We ran PBEsol on orthorhombic K2WBr3Cl3 (No. 42) (remark: doubtful) and found that its mean density of states in a window of roughly ±0.4 eV centred on E_F is 0.766 states/eV per atom.